DFT results

r²SCAN+rVV10 gives the (11-22) surface plane of ZnGaIO6 in #149 an electron affinity Eea calculated with a semilocal XC functional of 8.07 eV and an ionization potential (semilocal DFT) of 8.56 eV. r2SCAN gives the (0001) surface of La3BiO6 in R-3 an electron affinity Eea calculated with a semilocal XC functional of 0.62 eV and an ionization potential (semilocal DFT) of 3.74 eV. r2SCAN predicts that the (11-20) surface plane of Y3ScO6 in #146 (remark: a learned potential puts a cut that couldn't be used 0.20 J/m² lower) has an electron affinity Eea calculated with a semilocal XC functional of 1.24 eV and an ionization potential (semilocal DFT) of 6.39 eV. r2SCAN gives the (110) surface plane of Ho2MgGeO6 in #26 (remark: 4f levels left out) an electron affinity Eea calculated with a semilocal XC functional of 3.03 eV and an ionization potential (semilocal DFT) of 6.30 eV. r²SCAN+rVV10 predicts that the (0001) surface plane of corundum-type Mg4Ta2O9 (remark: about 1.7 eV more on a face of like energy) has an electron affinity Eea calculated with a semilocal XC functional of 0.94 eV and an ionization potential (semilocal DFT) of 5.75 eV. r²SCAN+rVV10 gives the (100) surface of In(SeO4)(OH) in P21/c an electron affinity Eea calculated with a semilocal XC functional of 5.13 eV and an ionization potential (semilocal DFT) of 8.41 eV. r²SCAN+rVV10 gives the (21-31) surface plane of willemite (Zn2SiO4) (remark: about 0.6 eV more on a face of like energy) an electron affinity Eea calculated with a semilocal XC functional of 3.87 eV and an ionization potential (semilocal DFT) of 7.32 eV. r²SCAN+rVV10 gives the (100) surface plane of BaH2S4 in #4 (remark: about 0.6 eV more on a face of like energy) an electron affinity Eea calculated with a semilocal XC functional of 3.03 eV and an ionization potential (semilocal DFT) of 4.76 eV. r²SCAN+rVV10 gives the (0001) surface of Na2HfCl6 in R-3 an electron affinity Eea calculated with a semilocal XC functional of 3.68 eV and an ionization potential (semilocal DFT) of 8.23 eV. r²SCAN+rVV10 gives the (110) surface of Sn3GeS8 in P-4 (remark: from the mean of two faces 0.5 eV apart) an electron affinity Eea calculated with a semilocal XC functional of 4.54 eV and an ionization potential (semilocal DFT) of 6.85 eV. r²SCAN+rVV10 gives the (001) surface plane of GeAsSe in #52 an electron affinity Eea calculated with a semilocal XC functional of 4.12 eV and an ionization potential (semilocal DFT) of 5.67 eV. r2SCAN gives the (010) surface plane of In2O3 in #62 an electron affinity Eea calculated with a semilocal XC functional of 4.86 eV and an ionization potential (semilocal DFT) of 5.76 eV. In experiments on In2O3 (Ia-3), the electron affinity is 4.5 eV and the ionisation energy is 8.15 eV.